| crystal | space group | case | functional | computed electronic band gap [eV] |
|---|---|---|---|---|
| GaInS2 | P-3m1, no. 164 | -0.75% biaxial strain in the (0001) plane | HSE06@PBE | 1.96 |
| SnGeTe2 | R-3m, no. 166 | +2.25% shear strain between [1-100] and [0001] | GGA-PBEsol | 0.00 |